Ag₃TaSSe₃ (R3m) was studied in DD-r2SCANH, where its calculated energy gap equals 3.1 eV.